Computed values

formula & case & method & remark & reaction energy of formation from gaseous NH$_3$ and gaseous H$_2$ [eV] & adsorption energy penalty vs. the clean surface (positive = weaker binding) [eV] \\
\hline
NH2 adsorbed on Ru(10-15) precovered with 5.9 C2H5 per nm² & 1.35 nm² cell & r²SCAN+rVV10//rev-vdW-DF2 & the same calculation in rev-vdW-DF2 missed its lab check on clean surfaces; the layer has a lower arrangement that the search missed; the search may have missed a lower arrangement of the layer & -0.75 & 0.61 \\